Calculated properties

[GLLB-SC] HfCa2S4 (Pbam, orthorhombic), in the unit cell of Sr2HfS4: hole mass (harmonic mean over directions) = 0.879 m_e